Calculated properties

When W4S3Se5 (P3m1) (P3m1 order with 25% unlike pairs) is calculated with LDA (remark: doubtful: it includes the strain energy of another functional's geometry), the energy per atom referenced to the P3m1-ordered phase with 30% unlike pairs is 3.339 meV atom⁻¹.
When ordered SnS$_{1.4}$Se$_{0.6}$ (#156) (P3m1 order with 10% unlike pairs) is calculated with PBEsol0 (remark: doubtful: it includes the strain energy of another functional's geometry), the energy per atom referenced to the P3m1-ordered phase with 30% unlike pairs is -1.330 meV atom⁻¹.